Computed values

C6H2B2Cl2O4 (P-1, No. 2), pressurized to 2 GPa
functional: rVV10
average electron effective mass: 1.48 m_0

GeSe2 (I-42d, No. 122), pressurized to 6 GPa
functional: DFT-HSE06
average electron effective mass: 0.38 m_0

PtSeBr (C2/m, No. 12)
functional: rev-vdW-DF2
remark: doubtful: it relaxed to a cell whose proportions differ from the given one's by over 8%
average electron effective mass: 0.44 m_0

PbZn4S3Se2 (Imm2, No. 44)
functional: DFT-PBEsol
remark: doubtful
average electron effective mass: 0.57 m_0

AlTaN2O (P4mm, No. 99), pressurized to 10 GPa
functional: DFT-r2SCAN
average electron effective mass: 0.53 m_0

post-perovskite CaPtO3
functional: LMBJ
remark: doubtful
average electron effective mass: 1.42 m_0

CH4N2S (P21/c, No. 14)
functional: vdW-DF-C09
average electron effective mass: 1.20 m_0

SnO (Pmn21, No. 31), +3.6% [001]/[010] shear strain
functional: HSE06+D3(BJ)
remark: doubtful: the differences between the cells may be largely numerical noise or rounding
average electron effective mass: 0.34 m_0

C10H6Tl2F4N4 (C2/m), at 4 GPa
functional: PBEsol+D3(BJ)
average electron effective mass: 1.35 m_0

scheelite LuNbO4, +2.4% (001) biaxial strain, out-of-plane dimension fixed
functional: DFT-HSE06
average electron effective mass: 2.09 m_0

C6H4F4Br2P2 (P-1, No. 2)
functional: rVV10
average electron effective mass: 2.56 m_0

La2Te2HF (P-6m2, No. 187)
functional: DFT-r2SCAN
average electron effective mass: 0.37 m_0

wurtzite-stannite Cu2CdGeS4 (Pmn21), +1.6% uniaxial strain along [001], other dimensions held
functional: DFT-r2SCAN
average electron effective mass: 0.14 m_0

SnGeSi6 (I-4)
functional: DFT-PBEsol
remark: doubtful
average electron effective mass: 0.26 m_0

CaS2C2O6Cl6 (R-3)
functional: SOGGA
average electron effective mass: 1.55 m_0

Ge2N2O (Imm2), +2% biaxial strain in the (100) plane, other dimensions held
functional: r2SCAN+rVV10
average electron effective mass: 0.32 m_0

SbAs3Se6 (P21/m, No. 11), -1.6% strain applied along the [100] axis
functional: rev-vdW-DF2
average electron effective mass: 0.20 m_0

MgCdSi2As4 (I-4)
functional: DFT-r2SCAN
average electron effective mass: 0.19 m_0

C4H12Br4FeAs (F-43m), +3% shear strain between [001] and [110]
functional: rVV10
remark: doubtful
average electron effective mass: 8.30 m_0

SrPtF6 (Fm-3m)
functional: DFT-PBEsol
remark: doubtful
average electron effective mass: 1.50 m_0

brownmillerite Sr2In2O5 (Ima2, No. 46), -1% strain applied along the [010] axis
functional: DFT-r2SCAN
average electron effective mass: 0.32 m_0

monoclinic benzene (C6H6) (P21/c, No. 14), pressurized to 3 GPa
functional: rVV10
average electron effective mass: 1.09 m_0

SiS2 (P6322, No. 182)
functional: DFT-HSE06
average electron effective mass: 0.45 m_0

MgC2 (C2/m, No. 12)
functional: DFT-PBEsol
average electron effective mass: 0.45 m_0

Rb2SrSn2S4 (C2/m, No. 12)
functional: DFT-r2SCAN
average electron effective mass: 0.42 m_0

MgIn2S4 (P63mc, No. 186)
functional: rev-vdW-DF2
average electron effective mass: 0.15 m_0

Ca2ScAgS4 (P2/m, No. 10)
functional: GLLB-SC
remark: doubtful
average electron effective mass: 0.64 m_0

Ba2AsBr (R-3m, No. 166)
functional: rSCAN
average electron effective mass: 0.46 m_0

ScSb3Se4Te2, sheet
functional: DFT-r2SCAN
average electron effective mass: 0.21 m_0

C4H24Cl2N8NiO8S4 (P-1, No. 2)
functional: rVV10
remark: doubtful
average electron effective mass: 9.04 m_0

Rb2PbSe2 (Ibam, No. 72)
functional: DFT-r2SCAN
average electron effective mass: 1.20 m_0

ScInN2 (P3m1, No. 156), -2.4% strain applied along the [0001] axis
functional: r2SCAN+rVV10
average electron effective mass: 0.21 m_0